DFT results

formula & functional & remark & E$_{act}$ vs. separately adsorbed reactants [eV] \\
\hline
reaction Ru(EtCp)2* + O* → Ru(cyclo[C(CH2CH3)CCHCHCH])(EtCp)* + OH* on Ru(10-15) & optB88-vdW//rev-vdW-DF2 & the same calculation in rev-vdW-DF2 missed its lab check & 1.29 \\